First-principles data

a free-standing (110) film of 8 cation layers cut from monoclinic (P21/c) Hf0.5Zr0.5O2, Hf and Zr in alternate planes, with 2 × (O replaced by 2 F) on each face per 38 Å² cell by r2SCAN+rVV10 (remark: not checked against measurements) → bond length averaged over cation layer 7 counting inward from the surface with the higher vacuum level E_vac 2.126 Å, bond length averaged over cation layer 8 counting inward from the surface with the higher vacuum level E_vac 2.050 Å
hydroxylated monoclinic HfO2(001) with a bridging OH coverage of 7.6 per nm², etch step *Hf + *OH + HCl(g) + H2O(g) → *Hf-Cl + H2O(g) + H2O(g) (HCl turning OH into H2O, with H2O as the proton's relay), 1.06 nm² slab cell by r2SCAN+rVV10 (remark: not checked against measurements; a better way to the gas may need less; no saddle was found) → max_(i<j) (E_j − E_i) along the reaction path, including desorption 2.12 eV
a-SiO2 (4.1 OH/nm²), band of the bend of OH bonded to Si (mixed with the antisymmetric Si-O stretch of OH bonded to Si; motion of the slab's own bonds; the 2nd highest in wavenumber of 4 such; one mode per cell) at the reacting site before the step O-H* + HfCl4 → O-HfCl3* + HCl, 1.5 nm² per periodic cell by DFT (PBEsol) (remark: not checked against measurements; one small patch, and a learned potential made the glass) → infrared intensity per cell for polarization perpendicular to the surface 4.0 km/mol
gas-phase reaction SiCl3(CH2CH2CH3) + SiH(NH2)3 → SiHCl2(CH2CH2CH3) + SiCl(NH2)3, second reactant: a molecular model of a hydride on nitride; surface modeled: silicon nitride by PBE0-D3(BJ)//ωB97X-D3(BJ) (remark: not checked against measurements) → enthalpic barrier at 298 K from infinitely separated reactants along the singlet reaction path 112.9 kJ/mol